Relaxed structures from a DFT study of interstitial Ag at the 90° Shockley partial in Si (Fd-3m)

They can include metastable forms and reference structures, such as a clean host or a free molecule. Learned potentials proposed many of the starting structures, and made any amorphous part.

The defect in the dipole's cell (AgSi576, charge -1), relaxed in r2SCAN:
577
Lattice="18.8433 -18.9121 -0.0004 21.0148 18.9121 -0.0003 0 0 15.3992" pbc="T T T"
Si 16.448 -13.007 0.039
Si 23.09 -12.984 0.043
Si 18.664 -12.212 0.035
Si 25.263 -12.141 0.041
Si 11.923 -9.854 0.024
Si 18.634 -9.851 -0.001
Si 25.241 -9.801 -0.001
Si 7.474 -6.654 0.045
Si 9.706 -5.791 0.042
Si 30.658 3.449 0.005
Si 30.695 5.843 0.014
Si 32.934 6.665 0.025
Si 26.251 9.059 0.002
Si 28.488 9.863 0.028
Si 15.181 12.158 0.046
Si 21.764 12.197 0.025
Si 17.368 12.956 0.014
Si 23.976 12.994 0.038
Si 17.291 15.294 0.035
Si 21.016 -16.151 0.083
Si 16.545 -15.367 0.078
Si 9.698 -3.375 0.063
Si 31.928 -2.865 0.129
Si 5.078 -2.749 0.094
Si 38.063 -0.406 0.103
Si 35.85 0.386 0.076
Si 35.348 2.722 0.083
Si 8.646 2.897 0.128
Si 4.348 3.572 0.092
Si 23.884 15.354 0.072
Si 19.455 16.139 0.065
Si 4.756 -0.392 0.239
Si 2.506 0.404 0.156
Si 9.092 0.618 0.525
Si 32.449 -0.625 0.642
Si 11.358 0.626 1.429
Si 28.838 -0.463 1.749
Si 15.739 -0.402 1.701
Si 24.657 0.401 1.744
Si 19.892 -3.555 1.843
Si 13.148 -3.48 1.826
Si 15.446 -2.749 1.827
Si 22.126 -2.744 1.843
Si 34.641 -0.588 1.812
Si 22.399 -0.395 1.781
Si 17.997 0.388 1.772
Si 18.279 2.736 1.83
Si 24.953 2.747 1.847
Si 11.773 2.908 1.789
Si 20.513 3.543 1.846
Si 13.987 3.594 1.812
Si 13.035 -13.079 1.95
Si 15.273 -9.877 1.924
Si 21.948 -9.845 1.922
Si 28.518 -9.794 1.879
Si 17.507 -9.079 1.916
Si 24.144 -9.03 1.919
Si 30.734 -6.777 1.883
Si 17.549 -6.713 1.88
Si 24.17 -6.684 1.886
Si 13.083 -5.862 1.878
Si 19.78 -5.915 1.878
Si 26.376 -5.899 1.874
Si 26.455 -3.556 1.856
Si 28.667 -2.811 1.882
Si 27.246 3.493 1.858
Si 14.049 5.934 1.854
Si 20.627 5.901 1.878
Si 27.324 5.869 1.895
Si 16.257 6.696 1.877
Si 22.858 6.696 1.89
Si 9.683 6.801 1.868
Si 16.283 9.039 1.917
Si 22.898 9.057 1.921
Si 11.898 9.817 1.877
Si 18.482 9.839 1.919
Si 25.128 9.847 1.932
Si 17.706 -16.158 1.997
Si 19.897 -15.355 2
Si 19.786 -13 1.962
Si 15.276 -12.258 1.953
Si 21.983 -12.2 1.961
Si 10.809 -9.031 1.951
Si 10.826 -6.627 1.955
Si 32.924 -6.017 1.993
Si 6.32 -5.886 1.976
Si 6.251 -3.515 2.01
Si 35.062 -2.885 1.982
Si 8.471 -2.651 2.024
Si 39.067 0.399 2.048
Si 31.672 2.67 2.01
Si 5.439 2.767 2.029
Si 34.056 3.418 1.976
Si 7.566 3.662 2.04
Si 7.506 5.994 1.972
Si 29.58 6.639 1.955
Si 29.602 9.039 1.953
Si 18.453 12.191 1.952
Si 25.11 12.216 1.961
Si 20.653 12.981 1.955
Si 20.56 15.331 1.985
Si 22.749 16.144 2.003
Si 32.895 -3.697 2.068
Si 1.446 -0.406 2.074
Si 30.997 0.34 2.18
Si 5.811 0.419 2.195
Si 8.09 -0.313 2.384
Si 12.374 -0.309 3.423
Ag 33.176 0.972 3.473
Si 14.666 0.4 3.601
Si 12.026 -2.652 3.742
Si 19.074 -0.409 3.702
Si 25.587 -0.394 3.724
Si 21.324 0.4 3.715
Si 27.797 0.366 3.664
Si 14.993 2.745 3.729
Si 10.772 3.759 3.739
Si 18.626 -9.862 3.844
Si 25.222 -9.825 3.847
Si 14.158 -9.065 3.842
Si 20.841 -9.063 3.841
Si 27.418 -9.047 3.807
Si 14.194 -6.682 3.806
Si 20.872 -6.705 3.807
Si 27.418 -6.727 3.799
Si 29.637 -6.047 3.8
Si 16.446 -5.914 3.799
Si 23.084 -5.898 3.805
Si 29.645 -3.741 3.798
Si 16.548 -3.55 3.758
Si 23.181 -3.545 3.775
Si 18.807 -2.761 3.763
Si 25.394 -2.749 3.771
Si 28.302 2.695 3.822
Si 21.597 2.751 3.768
Si 17.215 3.532 3.758
Si 23.854 3.545 3.778
Si 17.321 5.888 3.797
Si 23.963 5.907 3.811
Si 10.777 6.065 3.781
Si 12.995 6.744 3.782
Si 19.537 6.689 3.807
Si 26.214 6.68 3.826
Si 19.574 9.046 3.841
Si 12.999 9.066 3.805
Si 21.007 -16.158 3.935
Si 16.536 -15.381 3.9
Si 16.436 -13.017 3.877
Si 23.08 -12.996 3.892
Si 18.652 -12.223 3.877
Si 25.252 -12.159 3.89
Si 11.922 -9.868 3.871
Si 7.476 -6.657 3.896
Si 9.707 -5.793 3.892
Si 9.7 -3.377 3.913
Si 5.075 -2.75 3.947
Si 37.962 -0.447 3.93
Si 35.64 0.32 3.901
Si 35.314 2.713 3.898
Si 4.339 3.564 3.943
Si 30.674 5.827 3.913
Si 32.929 6.641 3.885
Si 26.251 9.058 3.854
Si 15.203 9.821 3.852
Si 21.788 9.842 3.85
Si 28.49 9.858 3.881
Si 15.179 12.151 3.907
Si 21.761 12.2 3.882
Si 17.356 12.977 3.888
Si 23.975 12.994 3.891
Si 17.282 15.325 3.939
Si 23.88 15.353 3.926
Si 19.46 16.123 3.919
Si 31.768 -2.863 3.978
Si 2.491 0.397 4.016
Si 8.647 2.897 3.977
Si 30.617 3.439 3.959
Si 4.747 -0.394 4.097
Si 31.132 -0.62 4.405
Si 9.096 0.619 4.374
Si 11.361 0.627 5.277
Si 28.928 -0.641 5.426
Si 15.741 -0.403 5.552
Si 18.001 0.385 5.622
Si 11.773 2.909 5.639
Si 28.517 -9.794 5.729
Si 30.733 -6.782 5.734
Si 17.552 -6.705 5.729
Si 24.145 -6.711 5.735
Si 13.084 -5.864 5.727
Si 19.782 -5.912 5.728
Si 26.347 -5.946 5.722
Si 19.887 -3.554 5.696
Si 26.392 -3.615 5.7
Si 13.149 -3.482 5.675
Si 28.596 -2.93 5.696
Si 15.448 -2.75 5.677
Si 22.117 -2.747 5.699
Si 22.345 -0.394 5.666
Si 24.571 0.416 5.657
Si 18.279 2.734 5.68
Si 24.926 2.756 5.719
Si 20.513 3.54 5.697
Si 27.213 3.513 5.744
Si 13.986 3.595 5.661
Si 14.048 5.934 5.703
Si 20.627 5.898 5.729
Si 16.257 6.693 5.728
Si 22.859 6.694 5.741
Si 9.684 6.801 5.719
Si 11.901 9.814 5.731
Si 17.68 -16.163 5.834
Si 19.878 -15.364 5.847
Si 13.084 -13.032 5.812
Si 19.773 -13.009 5.809
Si 15.309 -12.225 5.799
Si 21.971 -12.212 5.809
Si 15.287 -9.854 5.77
Si 21.934 -9.859 5.771
Si 17.517 -9.068 5.765
Si 24.129 -9.052 5.768
Si 10.81 -9.036 5.8
Si 10.828 -6.63 5.804
Si 32.911 -5.97 5.82
Si 6.322 -5.888 5.826
Si 34.984 -2.767 5.845
Si 34.169 3.51 5.829
Si 27.313 5.884 5.761
Si 7.506 5.993 5.821
Si 29.57 6.649 5.83
Si 16.283 9.035 5.77
Si 29.599 9.044 5.816
Si 22.899 9.056 5.771
Si 18.48 9.838 5.771
Si 25.129 9.846 5.783
Si 18.45 12.189 5.807
Si 25.111 12.215 5.811
Si 20.646 12.988 5.813
Si 20.552 15.341 5.85
Si 32.846 -3.634 5.891
Si 6.253 -3.516 5.859
Si 8.473 -2.651 5.872
Si 1.393 -0.409 5.915
Si 34.595 -0.418 5.916
Si 38.987 0.389 5.877
Si 31.941 2.662 5.851
Si 5.441 2.766 5.878
Si 7.567 3.662 5.89
Si 22.741 16.147 5.855
Si 5.82 0.421 6.04
Si 8.095 -0.313 6.232
Si 32.297 0.326 6.187
Si 12.374 -0.308 7.274
Si 27.984 0.311 7.399
Si 25.704 -0.397 7.52
Si 14.666 0.4 7.452
Si 27.419 -6.731 7.649
Si 29.64 -3.744 7.635
Si 16.546 -3.55 7.611
Si 23.186 -3.539 7.628
Si 18.804 -2.762 7.619
Si 12.028 -2.651 7.591
Si 25.404 -2.747 7.618
Si 19.055 -0.409 7.568
Si 21.297 0.403 7.593
Si 14.991 2.746 7.58
Si 28.366 2.655 7.631
Si 21.587 2.753 7.628
Si 17.214 3.528 7.607
Si 23.841 3.552 7.646
Si 10.771 3.759 7.59
Si 17.321 5.883 7.646
Si 10.777 6.065 7.632
Si 12.995 6.742 7.634
Si 16.448 -13.004 7.729
Si 23.079 -12.997 7.74
Si 18.663 -12.213 7.73
Si 25.251 -12.161 7.74
Si 11.923 -9.862 7.723
Si 18.631 -9.853 7.695
Si 25.221 -9.827 7.697
Si 14.163 -9.062 7.692
Si 20.845 -9.058 7.693
Si 27.418 -9.05 7.658
Si 7.476 -6.653 7.749
Si 14.194 -6.68 7.657
Si 20.876 -6.7 7.659
Si 29.639 -6.048 7.652
Si 16.447 -5.913 7.65
Si 23.089 -5.895 7.657
Si 9.709 -5.793 7.741
Si 30.705 5.789 7.747
Si 23.957 5.912 7.67
Si 19.535 6.686 7.656
Si 26.208 6.689 7.686
Si 32.938 6.651 7.735
Si 19.574 9.043 7.689
Si 12.999 9.063 7.657
Si 26.249 9.065 7.71
Si 15.196 9.837 7.692
Si 21.788 9.841 7.699
Si 28.488 9.863 7.738
Si 15.165 12.174 7.737
Si 21.764 12.199 7.729
Si 17.343 12.996 7.727
Si 23.975 12.996 7.737
Si 21.005 -16.157 7.778
Si 16.547 -15.365 7.757
Si 9.701 -3.376 7.762
Si 31.768 -2.87 7.838
Si 5.078 -2.748 7.792
Si 37.937 -0.402 7.821
Si 2.49 0.399 7.838
Si 35.666 0.391 7.836
Si 35.345 2.752 7.766
Si 8.646 2.898 7.828
Si 30.708 3.367 7.765
Si 4.338 3.563 7.791
Si 17.245 15.35 7.764
Si 23.885 15.355 7.77
Si 19.424 16.153 7.769
Si 4.746 -0.393 7.931
Si 31.281 -0.593 8.235
Si 9.097 0.62 8.223
Si 11.361 0.627 9.128
Si 29.047 -0.606 9.234
Si 15.732 -0.403 9.407
Si 26.427 -3.587 9.547
Si 13.147 -3.482 9.526
Si 19.894 -3.55 9.549
Si 28.64 -2.892 9.538
Si 15.445 -2.75 9.529
Si 22.398 -0.393 9.503
Si 17.989 0.387 9.483
Si 24.658 0.401 9.47
Si 18.271 2.735 9.534
Si 11.773 2.91 9.489
Si 13.986 3.597 9.513
Si 15.29 -9.85 9.622
Si 21.944 -9.848 9.623
Si 28.519 -9.794 9.581
Si 17.522 -9.064 9.617
Si 24.14 -9.039 9.619
Si 30.737 -6.781 9.586
Si 17.556 -6.701 9.581
Si 24.161 -6.696 9.587
Si 13.084 -5.863 9.578
Si 19.788 -5.909 9.581
Si 26.367 -5.925 9.572
Si 22.129 -2.743 9.552
Si 24.959 2.749 9.555
Si 20.504 3.542 9.551
Si 27.259 3.484 9.562
Si 14.047 5.938 9.556
Si 20.623 5.899 9.579
Si 27.329 5.864 9.598
Si 16.256 6.697 9.572
Si 22.852 6.698 9.594
Si 9.684 6.801 9.57
Si 16.281 9.04 9.608
Si 22.896 9.059 9.622
Si 11.902 9.814 9.583
Si 18.479 9.843 9.613
Si 25.125 9.853 9.634
Si 18.45 12.196 9.64
Si 17.699 -16.148 9.688
Si 19.894 -15.352 9.698
Si 13.085 -13.026 9.663
Si 19.785 -12.997 9.66
Si 15.314 -12.221 9.651
Si 21.982 -12.202 9.66
Si 10.812 -9.034 9.651
Si 10.827 -6.628 9.655
Si 32.919 -5.978 9.674
Si 6.32 -5.88 9.674
Si 32.86 -3.646 9.74
Si 6.253 -3.51 9.706
Si 34.996 -2.767 9.7
Si 8.473 -2.649 9.72
Si 39.058 0.408 9.715
Si 31.952 2.644 9.724
Si 5.439 2.767 9.727
Si 34.172 3.515 9.688
Si 7.566 3.662 9.74
Si 7.505 5.993 9.672
Si 29.592 6.622 9.663
Si 29.606 9.029 9.658
Si 25.11 12.221 9.66
Si 20.648 12.993 9.653
Si 20.553 15.349 9.68
Si 22.747 16.148 9.696
Si 1.44 -0.402 9.755
Si 34.621 -0.418 9.799
Si 5.816 0.421 9.882
Si 8.093 -0.311 10.078
Si 32.34 0.307 10.094
Si 12.37 -0.309 11.125
Si 28.053 0.318 11.226
Si 14.659 0.4 11.305
Si 12.025 -2.652 11.442
Si 19.076 -0.407 11.412
Si 25.757 -0.395 11.367
Si 21.33 0.4 11.43
Si 14.989 2.745 11.43
Si 10.773 3.761 11.44
Si 18.639 -9.845 11.547
Si 25.227 -9.82 11.549
Si 14.167 -9.058 11.545
Si 20.853 -9.051 11.544
Si 27.424 -9.04 11.509
Si 14.196 -6.677 11.508
Si 20.886 -6.693 11.511
Si 27.431 -6.719 11.501
Si 29.651 -6.035 11.504
Si 16.45 -5.91 11.501
Si 23.101 -5.887 11.509
Si 29.661 -3.728 11.483
Si 16.548 -3.547 11.461
Si 23.206 -3.531 11.48
Si 18.809 -2.758 11.469
Si 25.43 -2.738 11.469
Si 28.393 2.664 11.478
Si 21.594 2.751 11.47
Si 17.209 3.534 11.459
Si 23.851 3.543 11.476
Si 17.317 5.89 11.495
Si 23.961 5.906 11.51
Si 10.777 6.067 11.484
Si 19.533 6.688 11.504
Si 26.212 6.681 11.519
Si 12.994 6.751 11.488
Si 19.573 9.043 11.532
Si 12.998 9.074 11.514
Si 15.204 9.825 11.539
Si 21.786 9.845 11.547
Si 21.008 -16.153 11.633
Si 16.564 -15.35 11.613
Si 16.459 -12.992 11.582
Si 23.083 -12.991 11.593
Si 18.673 -12.204 11.581
Si 25.255 -12.154 11.592
Si 11.927 -9.856 11.575
Si 7.475 -6.65 11.591
Si 9.707 -5.79 11.59
Si 9.698 -3.375 11.611
Si 5.078 -2.747 11.642
Si 38.024 -0.398 11.643
Si 35.797 0.413 11.621
Si 35.37 2.758 11.613
Si 30.736 3.368 11.623
Si 4.341 3.568 11.642
Si 30.716 5.79 11.6
Si 32.948 6.657 11.588
Si 26.25 9.06 11.551
Si 28.487 9.867 11.573
Si 15.184 12.154 11.579
Si 21.762 12.204 11.574
Si 17.36 12.983 11.571
Si 23.975 12.998 11.587
Si 17.277 15.334 11.599
Si 23.884 15.356 11.618
Si 19.449 16.15 11.609
Si 31.801 -2.885 11.695
Si 2.509 0.404 11.691
Si 8.647 2.899 11.677
Si 4.758 -0.39 11.782
Si 9.095 0.62 12.071
Si 31.397 -0.608 12.154
Si 11.358 0.627 12.979
Si 29.123 -0.586 13.077
Si 15.738 -0.403 13.253
Si 22.419 -0.389 13.349
Si 17.996 0.388 13.324
Si 24.686 0.401 13.315
Si 11.773 2.909 13.339
Si 28.523 -9.784 13.433
Si 17.559 -6.697 13.432
Si 24.174 -6.686 13.439
Si 30.742 -6.748 13.449
Si 13.084 -5.862 13.428
Si 19.792 -5.905 13.43
Si 26.382 -5.908 13.424
Si 26.456 -3.57 13.401
Si 13.147 -3.481 13.376
Si 19.901 -3.546 13.398
Si 28.673 -2.861 13.389
Si 15.445 -2.749 13.379
Si 22.138 -2.738 13.399
Si 18.277 2.737 13.38
Si 24.954 2.751 13.395
Si 20.511 3.543 13.396
Si 27.243 3.495 13.39
Si 13.986 3.595 13.363
Si 14.048 5.934 13.404
Si 20.625 5.901 13.427
Si 27.322 5.873 13.438
Si 16.256 6.697 13.426
Si 22.857 6.694 13.437
Si 9.687 6.809 13.421
Si 11.901 9.839 13.441
Si 17.695 -16.149 13.55
Si 13.099 -13.018 13.515
Si 19.786 -12.995 13.514
Si 15.323 -12.214 13.505
Si 21.984 -12.198 13.512
Si 15.295 -9.844 13.475
Si 21.949 -9.843 13.475
Si 17.525 -9.06 13.468
Si 10.81 -9.028 13.5
Si 24.146 -9.03 13.47
Si 10.826 -6.624 13.503
Si 32.945 -6.002 13.514
Si 6.321 -5.885 13.523
Si 35.045 -2.778 13.527
Si 34.199 3.524 13.544
Si 7.51 5.999 13.523
Si 29.576 6.655 13.49
Si 16.283 9.04 13.463
Si 29.599 9.049 13.496
Si 22.898 9.056 13.467
Si 18.485 9.831 13.46
Si 25.127 9.847 13.48
Si 18.46 12.178 13.485
Si 25.11 12.217 13.508
Si 20.652 12.99 13.503
Si 20.559 15.345 13.532
Si 22.752 16.148 13.549
Si 19.892 -15.351 13.553
Si 32.919 -3.68 13.575
Si 6.252 -3.514 13.556
Si 8.472 -2.65 13.571
Si 1.459 -0.4 13.608
Si 34.82 -0.407 13.553
Si 39.083 0.409 13.57
Si 31.989 2.661 13.584
Si 5.443 2.77 13.577
Si 7.57 3.666 13.589
Si 5.818 0.423 13.738
Si 8.094 -0.311 13.929
Si 32.61 0.354 13.887
Si 12.372 -0.308 14.974
Si 28.106 0.34 15.085
Si 25.792 -0.391 15.214
Si 14.663 0.4 15.151
Si 16.548 -3.549 15.31
Si 23.21 -3.528 15.327
Si 18.806 -2.759 15.315
Si 12.025 -2.651 15.292
Si 25.437 -2.733 15.318
Si 19.071 -0.408 15.254
Si 21.323 0.403 15.264
Si 14.991 2.745 15.279
Si 28.359 2.691 15.306
Si 21.598 2.754 15.318
Si 17.213 3.532 15.308
Si 23.855 3.546 15.326
Si 10.771 3.758 15.289
Si 17.32 5.888 15.346
Si 10.777 6.064 15.332
Si 12.995 6.743 15.333
Si 14.163 -9.06 15.396
Si 20.849 -9.053 15.394
Si 27.441 -9.008 15.36
Si 14.196 -6.678 15.358
Si 20.884 -6.694 15.36
Si 27.463 -6.675 15.354
Si 16.447 -5.912 15.351
Si 23.1 -5.885 15.357
Si 29.68 -5.934 15.365
Si 29.719 -3.589 15.362
Si 23.962 5.908 15.36
Si 19.535 6.689 15.356
Si 26.214 6.68 15.371
Si 19.574 9.046 15.388
Si 13 9.064 15.356
Si 15.202 9.826 15.396
Si 21.789 9.839 15.396
